* wurtzite zinc oxide in P63mc, oxygen–zinc divacancy, charge +2, spin 1, about Cs symmetry, nucleus: Zn with 4 O at 1.90 to 2.00 Å, 4.69 Å from the atom with the most spin: r2SCAN on HSE06 geometries ⁶⁷Zn quadrupolar coupling constant CQ -12.0 MHz, Voronoi atomic spin population ρ 0.010 electrons